First-principles data

[hybrid DFT (HSE06)] tetragonal Au₂SrTe₂ [I4/mmm]: calculated min. direct gap = 0.405 eV
[rSCAN] hexagonal CuPSr [P6₃/mmc]: average DOS within approximately ±0.2 eV of the Fermi level = 0.065 states/eV per atom